Crystal; Space group; Functional; Electronic contribution to the relative permittivity at the HSE06 level
HfSnO4; P2/c; HSE06, on the structure from r2SCAN; 4.01